Task: estimate the DFT (LDA) result for KLaZr<sub>2</sub>O<sub>6</sub> in P4/mmm, #123.
Answer: formation energy -3.60 eV atom⁻¹

Q: What does DFT (PBEsol) give for Sr<sub>2</sub>PbSnO<sub>6</sub> in I4/m, #87?
A: The formation energy is -2.05 eV atom⁻¹.

Q: What does PET-OMat-S (machine-learned potential) give for CsRbH<sub>2</sub> in R-3m, #166?
A: The formation energy is -0.18 eV atom⁻¹.

Task: estimate the MACE-MPA-0 (machine-learned potential) result for rock-salt VH.
Answer: formation energy -0.24 eV atom⁻¹

Q: What does DFT (PBE) give for Ta3SnSe6 in P63/mcm?
A: The formation energy is -0.76 eV atom⁻¹.

Q: What does revTPSS give for delafossite CuAlO<sub>2</sub> in R-3m, #166 (remark: doubtful: it includes the strain energy of another functional's geometry)?
A: The formation energy is -2.06 eV atom⁻¹.

Task: estimate the MS2 result for LaNbO4 in P-4m2 (remark: doubtful: it includes the strain energy of another functional's geometry).
Answer: formation energy -2.91 eV atom⁻¹

Task: estimate the DFT (PBEsol) result for MnFeNi2 in P4/mmm.
Answer: formation energy -0.04 eV atom⁻¹

Q: What does RPBE give for InAgO in C2/c (remark: doubtful: it includes the strain energy of another functional's geometry)?
A: The formation energy is -0.23 eV atom⁻¹.

Q: What does PET-OMat-S (machine-learned potential) give for L12 Pt<sub>3</sub>Zn in Pm-3m, #221?
A: The formation energy is -0.33 eV atom⁻¹.

Task: estimate the DFT (PBEsol) result for CsRbAgAuCl<sub>6</sub> in F-43m, #216.
Answer: formation energy -1.09 eV atom⁻¹

Q: What does DFT (PBE) give for KPt<sub>2</sub>S<sub>3</sub> in R-3m, #166 (remark: doubtful: it includes the strain energy of another functional's geometry)?
A: The formation energy is -0.68 eV atom⁻¹.

Task: estimate the MACE-MPA-0 (machine-learned potential) result for CoAuSn4 in C2/m (remark: doubtful: it includes the strain energy of another functional's geometry).
Answer: formation energy 0.05 eV atom⁻¹

Task: estimate the PET-OMAD-S (machine-learned potential) result for Cs<sub>3</sub>LaBr<sub>6</sub> in Fm-3m, #225.
Answer: formation energy -1.80 eV atom⁻¹

Task: estimate the RPBE result for TiTaW<sub>2</sub>N<sub>4</sub> in P3m1, #156 (remark: doubtful: it includes the strain energy of another functional's geometry).
Answer: formation energy -0.37 eV atom⁻¹

Task: estimate the revPBE+D3(BJ) result for CdMg<sub>3</sub>F<sub>8</sub> in C2/m, #12.
Answer: formation energy -3.06 eV atom⁻¹

Task: estimate the revPBE result for Ga6P2NAs3 in P31m (remark: doubtful: it includes the strain energy of another functional's geometry).
Answer: formation energy -0.25 eV atom⁻¹

Task: estimate the DFT (r2SCAN) result for B1 CdO.
Answer: formation energy -1.25 eV atom⁻¹
Experimentally, it has a formation enthalpy of -61.7 kcal/mol (monteponite, 298 K).

Q: What does DFT (PBE) give for Ta2PVO10 in Pm (remark: doubtful: it includes the strain energy of another functional's geometry)?
A: The formation energy is -2.33 eV atom⁻¹.

Task: estimate the DFT (PBEsol) result for InGa<sub>3</sub>Sb<sub>4</sub> in P-4m2, #115.
Answer: formation energy -0.09 eV atom⁻¹

Task: estimate the DFT (r2SCAN) result for Cd4S2SeTe in C2/m.
Answer: formation energy -0.58 eV atom⁻¹

Task: estimate the rev-vdW-DF2 result for CdSnO2 in Pm.
Answer: formation energy -1.15 eV atom⁻¹

Task: estimate the PBE+U result for V<sub>9</sub>FeO<sub>15</sub>F<sub>5</sub> in Amm2, #38.
Answer: formation energy -2.57 eV atom⁻¹

Task: estimate the DFT (PBE) result for Hg<sub>2</sub>CrGe<sub>2</sub> in Imm2, #44 (remark: doubtful: it includes the strain energy of another functional's geometry).
Answer: formation energy 0.41 eV atom⁻¹